formula & symmetry & case & method & result \\
\hline
B2 MoW & Pm-3m & - & SevenNet-0 (machine-learned potential) & ΔE$_{mix}$ vs. Im-3m Mo and Im-3m W -25.43 meV/atom \\
Pt2Mo-type VNi$_2$(010) surface & Immm & 7.0 Å thick layer & PW91 & E$_{vac}$ − E$_F$ 4.2 eV \\